First-principles data

1. Ba₂YS₃, film with its surfaces parallel to the (10-10) planes, ~14 Å thick, indexed on the ordered crystal's axes: HSE12s+SOC D(E) averaged from about 0.2 eV below to about 0.2 eV above EF 0.254 states/eV per atom
2. Ta₆VC₇ [R-3m, no. 166], Nb_Ta defect (site 3 of 3), dopant: Nb, 16.7%: GGA-PBEsol D(E) averaged from about 0.4 eV below to about 0.4 eV above EF 0.358 states/eV per atom
3. Ca₂PbI₆ [P-31m, no. 162], two-dimensional (2D) nanosheet, 1 ML: DFT-LDA cleavage energy 0.18 J/m²
4. La₄YGa₅ [P4/mmm, no. 123]: r2SCAN+SOC formation energy -0.64 eV atom⁻¹
5. BaO [P6₃/mmc, no. 194], (10-10) slab, 7.8 Å thick: HSE06 hybrid DFT average nearest-neighbor distance ⟨dNN⟩ 2.529 Å, film thickness measured between the outermost atomic centers 5.271 Å, minimum nearest-neighbour distance 2.518 Å
6. SrPtZn [P4/nmm, no. 129], neutral v_Pt defect, 24-site supercell: GGA-PBEsol D(E) averaged from about 0.4 eV below to about 0.4 eV above EF 0.447 states/eV per atom
7. KNaC₂ [Pnma, no. 62], (010) slab, 13.6 Å thick: N12-SX ionisation energy 5.33 eV
8. Ca₂TeF₂ [I4/mmm, no. 139], Sb_Te defect, site fraction 1/5: HSE06 hybrid DFT theoretical largest gap near EF 1.663 eV, theoretical electronic gap between occupied and empty levels 0.000 eV
9. VCr₃Fe₁₀ [Amm2, no. 38]: GGA-PBEsol D(E) averaged from about 0.4 eV below to about 0.4 eV above EF 0.929 states/eV per atom, spin polarisation in the vicinity of the Fermi level 17.24 %, highest spin magnetic moment among all atomic sites 2.435 μB, ΔH_mix relative to Cr₂Fe₅ (I4/mmm) and V₂Fe₅ (I4/mmm) -5.157 meV/atom
10. LaRuGe [P4/nmm, no. 129], neutral Hᵢ defect, 24-site supercell: r2SCAN meta-GGA D(E) averaged from about 0.4 eV below to about 0.4 eV above EF 0.622 states/eV per atom
11. Cs₂TiF₆ [Fm-3m, no. 225], (110) slab, 6.4 Å thick: HSE06 hybrid DFT E_surf 0.12 J/m²
12. SrYAuSe₃ [P2₁/m, no. 11], (010) slab, 8.2 Å thick: optB88-vdW (remark: doubtful: it includes the strain energy of another functional's geometry) E_surf 0.67 J/m²
13. ZrCoGe [Pnma, no. 62], (001) slab, 3.6 Å thick: HSE06 hybrid DFT WF 3.55 eV
14. Hf₃TaFe₄ [P4/mmm, no. 123], (110) slab, 10.9 Å thick: r2SCAN meta-GGA theoretical electronic band gap 0.00 eV
15. Hf₃Zr₂S₂Se₈ [Cm, no. 8], two-dimensional (2D) nanosheet, 1 ML: rVV10 (remark: doubtful) effective mass of electrons 0.37 m_e
16. TaW₃Mo₂ [P4/mmm, no. 123]: HSE06 hybrid DFT cell volume per atom 16.0 A^3/atom
17. WTiC2 [Pmm2], Ta substituting for Ti, 1 in 8: PET-MAD-S 1.6 (machine-learned potential) ΔE_sub 0.18 eV
18. PdPt₃Te₃Se₅ [R3, no. 146]: GGA-PBEsol ΔH_mix relative to PdPt₃Se₈ (R-3) and PdPt₃Te₈ (R-3) -0.363 meV/atom, isotropic Poisson ratio (VRH) 0.370, speed of sound (longitudinal, polycrystalline) 4.002 km s⁻¹, transverse acoustic velocity vT in polycrystalline form 1.820 km s⁻¹, θD from elastic constants 221.6 K
19. scheelite-type CaMoO4 [I41/a], Sc substituting for Ca, 1 in 8: DFT-LDA (remark: doubtful: it includes the strain energy of another functional's geometry) ΔE_sub 0.08 eV
20. KAuO₂ [Cmcm, no. 63], (100) slab, 10.8 Å thick: HSE06 hybrid DFT electron affinity χ 2.08 eV
21. AgZnPS₄ [I-4, no. 82], (100) slab, 11.3 Å thick: r2SCAN meta-GGA electron affinity χ 3.49 eV
22. 4H-SiC, Se_Si defect (site 2 of 2), site fraction 1/16: HSE06 hybrid DFT (remark: doubtful: it includes the strain energy of another functional's geometry) ΔE_sub 6.95 eV
23. RuPt [P4/nmm, no. 129], neutral Ru_Pt defect, 36-site supercell: HSE12 D(E) averaged from about 0.4 eV below to about 0.4 eV above EF 0.642 states/eV per atom
24. YSiTe₃ [P-31m, no. 162]: HISS theoretical Eg^dir 2.013 eV, hole effective mass (harmonic mean over directions) 0.344 m_e